Q: What does HSE06 on r2SCAN geometries give for an O atom (neighbours Ga at 1.80 Å (which has 3 O), Ga at 1.87 Å (4 O), In at 2.37 Å (5 O); 2.24 Å from the defect) at an O vacancy (charge +1; the missing O was bonded to 2 In, 1 Ga and 1 Zn; nearest metals Ga at 1.6 Å, Zn at 2.0 Å, In at 2.1 Å, In at 2.5 Å and Zn at 3.3 Å) in a-InGaZnO4 (cooling rate 3 K/ps) (remark: not checked against measurements; a learned potential made the glass; this form is never the stable one in HSE06)?
A: The ¹⁷O Fermi contact term is -36.9 MHz, the ¹⁷O hyperfine tensor eigenvalue closest to zero is -24.6 MHz, the principal value of A(¹⁷O) with the second-largest magnitude is -25.2 MHz and the largest-magnitude ¹⁷O A-tensor principal component is -60.8 MHz.